We ran DFT-PBEsol on Ag2B2S3Se (space group C2, #5) (ordered C2 structure with 54% unlike-atom pairs) (remark: doubtful: a label or description may not fit the structure that was computed) and found that its energy relative to the C2 ordering with 46% unlike pairs is 0.011 meV atom⁻¹.